Simulation summary

HSE06 on r2SCAN geometries gives an O atom (bonded to 2 In and 2 Zn; 2.81 Å from the defect) at an O vacancy (charge +2; the missing O was bonded to 1 In, 1 Ga and 1 Zn; nearest metals Ga at 2.1 Å, In at 2.4 Å, Zn at 2.4 Å, Zn at 2.8 Å and In at 3.2 Å) in low-density a-InGaZnO4 (ρ = 5.24 g/cm³) (remark: such values missed their lab check; a learned potential made the glass) a ¹⁷O quadrupole coupling constant (C_Q) of 3.22 MHz.